DFT-PBEsol predicts that Ba2LuWO6 (110) [Fm-3m] (5.9 Å film) has a vacuum work function of 3.41 eV. DFT-PBEsol predicts that a (110) film of Zr2PdAl (about 11 Å thick, with Ga for the outermost Al) has a vacuum work function of 3.91 eV. DFT-PBEsol predicts that NbVMo2B4 (010) [Amm2] (4.7 Å film) has a vacuum work function of 4.26 eV. r²SCAN+SOC predicts that the (10-10) surface of Hf6Sb2As [P-62m] (19.4 Å film) has a vacuum work function of 4.01 eV. DFT-PBEsol gives GdAu2Si2 (100) [I4/mmm] (6.3 Å film) a vacuum work function of 4.45 eV. DFT-r2SCAN predicts that RuAl2 (001) [Fddd] (11.0 Å film) has a vacuum work function of 4.53 eV. DFT-r2SCAN predicts that La3Bi2Te (11-20) [P-3m1] (6.9 Å film) has a vacuum work function of 3.16 eV. DFT (LDA) predicts that Ta2WMo2 (010) [Fmm2] (9.1 Å film) has a vacuum work function of 4.91 eV. DFT-PBEsol predicts that the (100) surface of Ta4MoC4 [I4/m] (13.8 Å film) has a vacuum work function of 3.74 eV. DFT-PBEsol gives V10Mn (001) [C2/m] (14.6 Å film) a vacuum work function of 3.98 eV. PBEsol+D3(BJ) predicts that ordered GaP0.4As0.4Sb0.2 (100) [C2] (4.5 Å film) (remark: doubtful) has a vacuum work function of 4.44 eV. DFT-HSE06 predicts that a (100) slab of Sc2Al3Ge2 (about 10 Å thick (on the ordered crystal's own axes)) has a vacuum work function of 3.99 eV. HSE12 gives BaAg2 (11-20) [P6/mmm] (7.2 Å film) a vacuum work function of 2.88 eV. DFT-PBEsol gives the (100) surface of BaCu8P4 [P-1] (5.0 Å film) a vacuum work function of 4.72 eV. DFT-HSE06 predicts that the (100) surface of Sn5As4P [I4/mmm] (6.0 Å film) (remark: doubtful: the cell's symmetry or starting geometry may have kept it from a lower structure) has a vacuum work function of 4.76 eV. DFT-HSE06 predicts that Co3CuAl4 (110) [P4/mmm] (10.0 Å film) has a vacuum work function of 4.74 eV.